{"formula": "baddeleyite-type HfO2", "case": "N-N pair (N(i)–N(i)), charge +4, Ci symmetry, atom: one of the defect's two N, with 2 O, 1 N and 4 Hf as neighbours", "xc": "r2SCAN meta-GGA", "single-atom (Einstein) wavenumber (stiffest axis, with all other atoms held) [cm-1]": 858, "single-atom (Einstein) wavenumber (middle axis, with all other atoms held) [cm-1]": 750, "single-atom (Einstein) wavenumber (softest axis, with all other atoms held) [cm-1]": 684}
{"formula": "polar Pca2₁ phase of ZrO2 with 6.25 cat.% Ba and compensating vacancies on 3.12% of O sites", "case": "(001) film, 0% biaxial strain, one Zr30Ba2O62 SQS", "xc": "HSE06 on r2SCAN+rVV10 geometries", "remark": "not checked against measurements", "calculated band gap (counting any defect levels) [eV]": 5.21}
{"formula": "RhCl(PF3)2 adsorbed on Si-terminated MnP-type RhSi(011) (axes b < a < c)", "xc": "RPBE//rev-vdW-DF2", "remark": "the same calculation in rev-vdW-DF2 missed its lab check on binding energies", "harmonic free energy of adsorption at 10 Pa (200 °C) [eV]": -1.07, "harmonic free energy of adsorption at 10 Pa (300 °C) [eV]": -0.79, "harmonic free energy of adsorption at 10 Pa (400 °C) [eV]": -0.51}
{"formula": "wurtzite ZnO", "sg": "P63mc", "case": "Cu on Zn's site next to a vacancy of O, in its lowest form at each charge", "xc": "HSE06 hybrid DFT", "remark": "not checked against measurements", "lowest principal value of the elastic dipole (positive if it expands the crystal) (charge -1, Fermi level at the valence band top) [eV]": -11.2, "middle principal value of the elastic dipole (positive if it expands the crystal) (charge -1, Fermi level at the valence band top) [eV]": -9.7, "highest principal value of the elastic dipole (positive if it expands the crystal) (charge -1, Fermi level at the valence band top) [eV]": -7.9}